{"compound": "Hf3Zr3CrBi2", "space_group": "P-62m", "method": "r2SCAN meta-GGA", "T_CW [K]": 324}